Simulation summary

crystal & symmetry & functional & remark & electron effective mass m* [mₑ] \\
\hline
CsKCaH$_{4}$ & I4mm, No. 107 & PBEsol & - & 0.74 \\
barium hexafluorotitanate & Fm$\bar{3}$m, No. 225 & LDA & doubtful & 4.00 \\
CsIn$_{4}$Cl$_{5}$ & I4/m, No. 87 & vdW-DF3-opt2 & - & 0.65 \\
C$_{3}$BrN & P2$_{1}$/m, No. 11 & rVV10 & - & 0.96 \\